{"formula": "Na2LiNpCl8", "sg": "P2/m, monoclinic", "xc": "r2SCAN+rVV10", "E_f [eV per atom]": -1.93}
{"formula": "Rb2MoF7", "sg": "Pmn2_1, orthorhombic", "xc": "r2SCAN+U", "E_f [eV per atom]": -2.93}